Simulation summary

Q: What does r2SCAN + a Boltzmann size-effect model give for β-MoB (Cmcm) ((111) top surface, current in that plane and perpendicular to [10-1], single crystal with fully diffuse surfaces) (remark: not checked against measurements; its bulk resistivity comes from a calculation that missed its lab check)?
A: The ρ(295 K) of a square wire, w = h = 5 nm is 28.8 μΩ cm, the ρ(295 K) of a square wire, w = h = 10 nm is 20.3 μΩ cm and the ρ(295 K) of a square wire, w = h = 20 nm is 16.2 μΩ cm.